Simulation summary

According to r2SCAN with HSE06 band edges, Ge(110) contacted by HfIr$_3$ (remark: this method failed its lab check) has an electron Schottky barrier of 0.49 eV and a hole Schottky barrier of 0.16 eV.

At the r2SCAN+rVV10 with HSE06 band edges level, a CuZn(110) coating on ZrO$_2$(111) (baddeleyite structure) shows an electron Schottky barrier of 1.28 eV.

At the r2SCAN with HSE06 band edges level, 3C-SiC(001) contacted by NbN (remark: this method failed its lab check) shows an electron Schottky barrier of -0.13 eV and a hole Schottky barrier of 2.35 eV.

At the r2SCAN with HSE06 band edges level, Si(001) contacted by Y$_3$Si$_5$, with segregated Pt (remark: this method failed its lab check) shows an electron Schottky barrier of 0.41 eV and a hole Schottky barrier of 0.71 eV.

According to r2SCAN with hybrid band edges, a GeO$_2$/InAlAs$_2$ stack (remark: a learned potential made the glass; this method failed its lab check) has a conduction band offset (GeO$_2$ relative to InAlAs$_2$) of 0.67 eV and a valence band offset (InAlAs$_2$ relative to GeO$_2$) of 4.614 eV.

At the r2SCAN with HSE06 band edges level, InGaAs$_2$(001) contacted by ScRh$_3$ (remark: this method failed its lab check) shows an electron Schottky barrier of -0.18 eV and a hole Schottky barrier of 0.70 eV.

According to r2SCAN with HSE06 band edges, AuCu on ZnO(10-10) (remark: this method failed its lab check) has an electron Schottky barrier of 0.43 eV and a hole Schottky barrier of 2.07 eV.

At the r2SCAN+rVV10 with HSE06 band edges level, the ZrPtGe(001) [Pnma]/CdO(100) [Fm$\bar{3}$m] interface (remark: this method failed a lab check: a barrier's change between two metals on one substrate) shows an electron Schottky barrier of -1.27 eV and a hole Schottky barrier of 2.15 eV.

At the r2SCAN with HSE06 band edges level, NiB on Ga2AsP(001) (remark: this method failed its lab check) shows an electron Schottky barrier of 0.86 eV and a hole Schottky barrier of 0.94 eV.

According to r2SCAN+rVV10 with HSE06 band edges, monolayer SnS2 on Al(111) (remark: the sheet didn't stay whole; this method failed a lab check: a barrier's change between two contacts, against spectra) has an electron Schottky barrier of 0.962 eV and a hole Schottky barrier of 1.502 eV.

At the r2SCAN+rVV10 with HSE06 band edges level, the Pt$_6$Si$_5$(001) [P2$_1$/m]/La$_2$O$_2$Se(0001) [P$\bar{3}$m1] interface (remark: this method failed a lab check: a barrier's change between two metals on one substrate) shows an electron Schottky barrier of 0.74 eV and a hole Schottky barrier of 2.52 eV.

At the r2SCAN with HSE06 band edges level, 3C-SiC(110) contacted by AuCu (remark: this method failed its lab check) shows an electron Schottky barrier of 0.84 eV and a hole Schottky barrier of 1.38 eV.